Computed values

When a Se dopant on a Sb site in cubic CsK₂Sb (1 in every 8 substituted) is calculated with BLYP (remark: doubtful: it includes the strain energy of another functional's geometry), the ΔE_sub is -0.6 eV.
We ran HSEsol on the (0001) face of Bi2 Se3 [R-3c] (6.5 Å thin film) (remark: doubtful: it includes the strain energy of another functional's geometry) and found that its specific surface energy is 0.3 J/m².
When a Cd dopant on an In site (6-fold site) in brownmillerite Ba₂In₂O₅ (1 in every 8 substituted) is calculated with r²SCAN+rVV10, the ΔE_sub is 2.7 eV.
When La2Au2Ga [P4/mbm] is calculated with GGA-PBEsol, the cell volume per atom is 25 A^3/atom.
When a Se dopant on a Sb site (next to 1 In and 5 Sn) in In1 Sb3 Sn2 [I4/mmm] (1 in every 15 substituted) is calculated with HSE06 (remark: doubtful: it includes the strain energy of another functional's geometry), the ΔE_sub is -0.9 eV.
When neutral Li in an interstitial position in Ba3 Mn1 O9 Ti2 [P-3m1] (cell size N_atoms = 45) is calculated with r²SCAN+rVV10, the total spin magnetic moment of the cell is 10 Bohr magnetons and the maximum local spin moment is 3.349 Bohr magnetons.
When a Ge dopant on a Sb site in Ga2 S4 Sb1 [I4/m] (1 in every 4 substituted) is calculated with r²SCAN (remark: doubtful: the average over energy may be far from the value at the Fermi level itself, and can even change the other way), the DOS within ~0.4 eV of E_F is 0.311 states/eV per atom.
We ran GGA-PBEsol on Au substituting for Pt in BaCaPtAl [R3m] (25% Au) and found that its DOS within ~0.4 eV of E_F is 0.890 states/eV per atom.
We ran HSE06 on Au1 Cs1 F6 [R-3] and found that its cell volume per atom is 19 A^3/atom.
We ran vdW-DF3-opt1 on the (010) face of ordered CdS₀.₇₅Te₀.₂₅ [Cm] (4.2 Å thin film) (remark: doubtful: it includes the strain energy of another functional's geometry) and found that its specific surface energy is 0.4 J/m².
We ran HSE06 on La4 Si3 [I-43d] (remark: doubtful: the average over energy may be far from the value at the Fermi level itself, and can even change the other way) and found that its DOS within ~0.4 eV of E_F is 0.307 states/eV per atom.
When the (110) face of Au5 Bi4 Cu1 [I4] (12.1 Å thin film) is calculated with r²SCAN, the DOS within ~0.2 eV of E_F is 0.472 states/eV per atom.
We ran rev-vdW-DF2 on Au substituting for Sn in cotunnite-type SnCl2 [Pnma] (1 in 8) and found that its ΔE_sub is 3.2 eV.
We ran GGA-PBEsol on the (110) face of Br6 Cr1 Cs2 K1 [Fm-3m] (11.8 Å thin film) and found that its maximum local spin moment is 2.849 Bohr magnetons.
When Ag1 Mn1 Se2 [R3m] is calculated with r²SCAN (remark: not the ground state), the magnetization M is 1.0 Bohr magnetons per atom.
When Sc14Hf14Ir20Pd [R3] is calculated with HSE03, the DOS within ~0.4 eV of E_F is 0.278 states/eV per atom.